When Bi$_{2}$WO$_{6}$ in #12 (-2% biaxial strain in the (100) plane) is calculated with HSE06, the theoretical min. direct gap is 3.160 eV.
We ran HSE06 on ordered Ga$_{0.6}$Al$_{0.4}$As in #119 (+3% uniaxial strain along [100], other dimensions held) (remark: doubtful: the k-mesh, or the interpolation on it, may be too coarse) and found that its theoretical min. direct gap is 1.548 eV. When Ga0.6Al0.4As (alloy, F-43m) is measured, the band gap is 1.92 eV (film, 296 K, band-edge photoluminescence peak energy, composition by AES).
When ScB6As7 in R3 is calculated with r²SCAN, the theoretical min. direct gap is 1.959 eV.
When tetragonal zircon BiVO$_{4}$ (+0.75% uniaxial strain along [001]) is calculated with PBEsol, the theoretical min. direct gap is 2.577 eV.